DFT results

According to rev-vdW-DF2, NH3(ads) → NH2(ads) + H(ads) on Mo(321) at a CO precoverage of 9.0 nm⁻² (1.11 nm² surface supercell) (remark: this method missed its lab check on clean surfaces' barriers; the layer has a lower arrangement that the search missed; the search may have missed a lower arrangement of the layer; any barrier to entering the layer is left out) has an energy of the transition state relative to the gas-phase reactant of -0.24 eV. At the r2SCAN+rVV10//rev-vdW-DF2 level, the reaction MoOCl4* → MoOCl3* + Cl* on Si-terminated tetragonal MoSi2(112) precovered with 5.6 I per nm² (1.24 nm² cell) (remark: the same calculation in rev-vdW-DF2 missed its lab check on clean surfaces' barriers; the surface itself rearranges; the layer rearranges into a higher form than its reference, and a lower one may exist; the search may have missed a lower arrangement of the layer; any barrier to entering the layer is left out) shows an energy of the transition state relative to the gas-phase reactant of -1.78 eV. According to RPBE//rev-vdW-DF2, Ta(CH3)3Cl2* → Ta(CH3)3Cl* + Cl* on the Si-terminated TaSi2(10-12) surface with 6.5 CH3/nm² preadsorbed (1.53 nm² surface supercell) (remark: the saddle has no imaginary mode on a rigid slab; the surface itself rearranges; the layer rearranges into a higher form than its reference, and a lower one may exist) has an energy of the transition state relative to the gas-phase reactant of 4.50 eV. At the optB88-vdW//rev-vdW-DF2 level, the Si2Cl6* → SiCl2SiCl3* + Cl* step on Si-terminated CoSi2(111) at an acetylacetonate (acac) precoverage of 3.4 nm⁻² (1.49 nm² cell, acac: acetylacetonate) (remark: the same calculation in rev-vdW-DF2 missed its lab check on clean surfaces' barriers; the layer has a lower arrangement that the search missed; counts from the reactant's rearranged layer; the top may be too high, as its layer is in a higher form than the reactant's; the barrier may be too low, as DFT didn't follow the whole path) shows an energy of the transition state relative to the gas-phase reactant of -0.11 eV. At the optB88-vdW//rev-vdW-DF2 level, the reaction (CH3)2NNH2* → N(CH3)2* + NH2* on Ru(0001) precovered with 1.3 dmpd per nm² (1.59 nm² cell, dmpd: 2,4-dimethylpentadienyl) (remark: the same calculation in rev-vdW-DF2 missed its lab check on clean surfaces' barriers; any barrier to entering the layer is left out) shows an energy of the transition state relative to the gas-phase reactant of -1.12 eV. At the RPBE//rev-vdW-DF2 level, the reaction CoH(PF3)4* → Co(PF3)4* + H* on Co/Si-terminated CoSi(100) precovered with 3.8 I per nm² (1.56 nm² cell) (remark: the search may have missed a lower arrangement of the layer; any barrier to entering the layer is left out) shows an energy of the transition state relative to the gas-phase reactant of 1.83 eV. At the RPBE//rev-vdW-DF2 level, the reaction Sc(MeCp)3* → Sc(cyclo[C(CH2)CHCHCHCH])(MeCp)2* + H* on Al/Sc-terminated Al3Sc(111) precovered with 3.4 C2H5 per nm² (2.03 nm² surface supercell) (remark: the surface itself rearranges; the layer rearranges into a higher form than its reference, and a lower one may exist; any barrier to entering the layer is left out) shows an energy of the transition state relative to the gas-phase reactant of 2.88 eV. At the RPBE//rev-vdW-DF2 level, the reaction Co(acac)2* → Co(acac)* + acac* on Al/Co-terminated CoAl(110) (acac: acetylacetonate) shows an energy of the transition state relative to the gas-phase reactant of 1.03 eV. At the optB88-vdW//rev-vdW-DF2 level, the reaction Rh(MeCp)(chd)* → Rh(cyclo[CH2CHCHCHCHCH])(MeCp)* + H* on Rh(111) precovered with 10.2 H per nm² (1.57 nm² cell, chd: 1,3-cyclohexadiene) (remark: the same calculation in rev-vdW-DF2 missed its lab check on clean surfaces' barriers; any barrier to entering the layer is left out) shows an energy of the transition state relative to the gas-phase reactant of -0.50 eV. At the RPBE//rev-vdW-DF2 level, the reaction MoF6* → MoF5* + F* on Si-terminated Mo3Si(110) precovered with 14.8 H per nm² (1.35 nm² cell) (remark: any barrier to entering the layer is left out) shows an energy of the transition state relative to the gas-phase reactant of -0.71 eV. According to RPBE//rev-vdW-DF2, the reaction Ni(CH2CHCH2)(Cp)* → Ni(CH2CHCH2)* + (Cp)* on Ni/Si-terminated NiSi(111) precovered with 2.6 H per nm² (1.16 nm² surface supercell) (remark: the barrier may be too high, as the path starts above the reactants' lowest state; the layer rearranges into a higher form than its reference, and a lower one may exist; DFT didn't follow the whole path) has an energy of the transition state relative to the gas-phase reactant of 0.80 eV. According to optB88-vdW//rev-vdW-DF2, Ru(CO)4* → Ru(CO)3* + CO* on Al/Ru-terminated RuAl(110) (remark: the same calculation in rev-vdW-DF2 missed its lab check; the barrier may be far too high, as the path may not begin at the reactant's lowest pose; it probably has a faster way to split; the saddle is mainly another motion than the bond's breaking; further bonds break past the saddle) has an energy of the transition state relative to the gas-phase reactant of -4.49 eV. According to RPBE//rev-vdW-DF2, the reaction NiCp(NO)* → Ni(Cp)* + NO* on Ni-terminated δ-Ni2Si(100) (axes b < a < c) precovered with 2.9 N(CH3)2 per nm² (1.05 nm² surface supercell) (remark: the barrier may be too high, as the path starts above the reactants' lowest state; the layer rearranges into a higher form than its reference, and a lower one may exist) has an energy of the transition state relative to the gas-phase reactant of 0.89 eV and an energy of the transition state less that on the clean surface, both relative to the gas of 1.78 eV. At the optB88-vdW//rev-vdW-DF2 level, the surface step SiI3OCH(CH3)2* → CH3CH(CH3)O* + SiI3* on silicon/titanium-terminated C54-TiSi2(131), cell axes a < b < c (remark: the same calculation in rev-vdW-DF2 missed its lab check; it probably has a faster way to split) shows an energy of the transition state relative to the gas-phase reactant of -2.48 eV. According to RPBE//rev-vdW-DF2, SiH4* → SiH3* + H* on Br-precovered, Si-terminated tetragonal WSi2(112) (6.4 Br/nm²) (1.24 nm² surface supercell) (remark: the layer has a lower arrangement that the search missed; the surface itself rearranges) has an energy of the transition state relative to the gas-phase reactant of 1.58 eV. At the RPBE//rev-vdW-DF2 level, the surface reaction SiHCl3* → SiCl3* + H* on the (110) face of CsCl-type RuSi with mixed Ru–Si termination and 3.1 preadsorbed PF3 per nm² (0.97 nm² surface supercell) shows an energy of the transition state relative to the gas-phase reactant of 1.46 eV.